First-principles data

HSE run on B (Pnnm) finished: calculated direct band gap = 2.38 eV [measured: band gap = 2.1 eV (γ (orthorhombic))]
HSE run on Li12 Pa3 Pt1 Se16 (C2) finished: calculated energy gap = 0.99 eV
r²SCAN run on Bi1 La7 N16 O8 Ta8 (Fmm2), (101)-oriented surface (remark: may be polar) finished: E_surf = 1.53 J m-2
r²SCAN run on Al4 Ca1 (I4/mmm) finished: heat of formation = -0.22 eV/atom
r²SCAN run on As1 Cu7 S6 (P2₁3) finished: electron density-of-states effective mass = 0.35 m₀, hole DOS mass = 9.31 m₀, closest approach in energy of the next band to the lowest conduction band in the vicinity of the CBM = 1.25 eV, electron effective mass in the lightest direction = 0.40 m₀, electron effective mass in the heaviest direction = 0.40 m₀, splitting between the spin-up and spin-down conduction band minima = 0.00 eV
r²SCAN run on Al2 B2 Co1 Mn2 (Cmmm), (010)-oriented surface finished: E_surf = 1.90 J m-2
r²SCAN run on Co1 Fe3 (P4/mmm) finished: heat of formation = -0.12 eV/atom
G0W0@HSE06, with spin-orbit coupling where it matters, at 300 K run on Mg7In8SnSe16S4 (P3m1), start: HSE06, carriers: holes finished: DOS mass of holes mdh from G0W0 quasiparticle bands = 1.31 m₀
GGA-PBEsol run on C15 HfCr₂ finished: K0 = 205 GPa
r²SCAN run on Ba1 Pt5 (P6/mmm), (213̄1)-oriented surface finished: workfunction = 4.26 eV
r2SCANh run on O16 S4 Ti1 Zr1 (P3̄), spin polarization neglected finished: volume per atom = 12.9 Å3/atom
r²SCAN run on As2 Ca1 Li1 Ni2 (P3̄m1) finished: K0 = 87 GPa